compound	space group	system	theory	remark	result
tetragonal SrLa2Sn2	P4/mbm	Pb-for-Sn substitution, on 1 of 12 sublattice sites	HSEsol	-	density of states within about 0.4 eV of the Fermi level 0.532 states/eV per atom
FeCo3Si4	R3	neutral Fe vacancy, 32-atom cell	r2SCAN meta-GGA	doubtful	net spin moment of the cell 3.526 μB
Li2HCl	R-3m	(11-20) surface, 5.0 Å film	DFT (PBEsol)	-	surface energy 0.42 J/m²
LaRu2GeP	I4mm	(100) surface, 8.3 Å film	r2SCAN+SOC	-	work function 4.03 eV
trigonal Cs2ThI6	P-3m1	(0001) facet, 20.5 Å thin film	HSE06 hybrid DFT	-	calculated smallest direct gap 4.123 eV
tetragonal BeZnSn2As4	I-4	(1 0 0) facet, 11.4 Å thin film	HSE06 hybrid DFT	-	mean distance to the nearest neighbour 2.392 Å; distance between the film's outermost nuclei 11.55 Å; shortest distance between two atoms 2.238 Å
monoclinic SrMgAgAuZn	C2	-	r2SCAN meta-GGA	-	density of states within about 0.4 eV of the Fermi level 0.443 states/eV per atom
antiperovskite Ba3SnO	Pm-3m	-	r2SCAN meta-GGA	-	longitudinal speed of sound in a polycrystal 3.744 km/s; transverse speed of sound in a polycrystal 2.242 km/s; elastic Debye temperature 230.9 K